1. RbCaTiBr6 (C2/c): r2SCAN+U+rVV10 NN Ti–Br separation 2.59 angstrom, NN Ca–Br separation 2.86 angstrom, NN Rb–Br separation 3.35 angstrom
2. Sc7Mg5 (Cm): r2SCAN meta-GGA Mg–Mg nearest-neighbor distance 3.18 angstrom, Sc–Sc nearest-neighbor distance 3.19 angstrom